r²SCAN on r²SCAN+rVV10 geometries gives an N atom (in C6H18N3Zr; bonded to 2 C and Zr; one of 2 alike) of reacted Zr(NMe2)4 (split into C6H18FN3Zr (with F from the slab, on O and Si) and C2H6N (on Si)) on α-cristobalite SiO2(101) with 4.9 F per nm² (coverage 0.61 per nm²) (remark: other products may be lower) a Bader atomic charge q(N) in the electronic ground state of -1.29 e, a final-state Bader charge of N, including the core-hole charge of -1.21 e, a change in adsorbate Bader electron population from the ground state to the core-hole state (overestimates electron transfer) of 0.12 and a CLS_max − CLS_min for N 1s over like atoms (initial state) of 0.21 eV.

r²SCAN on r²SCAN+rVV10 geometries gives a surface N atom (bonded to 4 Si; 1.9 Å below the adsorbate-free surface's top heavy atom) beside intact adsorbed BCl3 on bare β-Si3N4(10-10) (coverage 0.76 per nm²) (remark: at best metastable, as a reacted form is lower; a bond of the surface opens) a Bader atomic charge q(N) in the electronic ground state of -2.30 e and a final-state Bader charge of N, including the core-hole charge of -1.75 e.

DFT (r2SCAN) gives a nearest-neighbor Nᵢ–Y_{Al} pair in 2H-aluminium nitride (q = +3) a QTAIM charge of a single N atom 2.8 Å away from the defect centre of -2.37 e, a QTAIM charge of a single N atom 2.9 Å away from the defect centre of -2.37 e, a ⟨q_Bader⟩ over 2 N atoms at 3.1 Å from the defect centre of -2.25 e, a QTAIM charge of a single Al atom 3.1 Å away from the defect centre of 2.40 e, a QTAIM charge of a single Al atom 3.3 Å away from the defect centre of 2.40 e and a QTAIM charge of a single N atom 3.6 Å away from the defect centre of -2.33 e.

r²SCAN on r²SCAN+rVV10 geometries gives a surface N atom (bonded to 3 Ga, and to Mo of the adsorbate; 0.1 Å above the adsorbate-free surface's top heavy atom) beside intact adsorbed MoF6 on bare GaN(10-10) (coverage 1.01 per nm²) a Bader atomic charge q(N) in the electronic ground state of -1.39 e.

r²SCAN on r²SCAN+rVV10 geometries gives an N atom (bonded to 3 H, and to Co of the surface) of intact adsorbed NH3 on bare Co(0001) (coverage 1.19 per nm²) a Bader atomic charge q(N) in the electronic ground state of -1.21 e, a final-state Bader charge of N, including the core-hole charge of -1.33 e and a change in adsorbate Bader electron population from the ground state to the core-hole state (overestimates electron transfer) of 0.47.

r²SCAN on r²SCAN+rVV10 geometries predicts that a surface N atom (bonded to 5 Ti, and to Al of the adsorbate; level with the adsorbate-free surface's top heavy atom) beside intact adsorbed AlHMe2 on bare TiN(100) (coverage 0.86 per nm²) has a Bader atomic charge q(N) in the electronic ground state of -2.00 e and a final-state Bader charge of N, including the core-hole charge of -1.62 e.

r²SCAN on r²SCAN+rVV10 geometries predicts that an N atom (in C4H10N; bonded to 2 C, and to Hf of the surface) of the adsorbed product of the step SiH2(NEt2)2 → SiH2(NEt2)* + NEt2* on bare monoclinic HfO2(-111) (coverage 0.76 per nm²) (remark: the product may have lower forms) has a Bader atomic charge q(N) in the electronic ground state of -1.29 e, a final-state Bader charge of N, including the core-hole charge of -1.19 e and a change in adsorbate Bader electron population from the ground state to the core-hole state (overestimates electron transfer) of 0.30.

r²SCAN on r²SCAN+rVV10 geometries predicts that an N atom (bonded to 2 C and Hf) of intact adsorbed HfCp(NMe2)3 on Ta(110) (clean surface) (adsorbate coverage of 0.81 per nm²) (remark: partly dissociated, with a bond stretched by over 18%; the hole is probably overscreened in this small cell; a charge-transfer final state, so the main line may lie higher) has a final-state Bader charge of N, including the core-hole charge of -1.19 e and a change in adsorbate Bader electron population from the ground state to the core-hole state (overestimates electron transfer) of 0.82.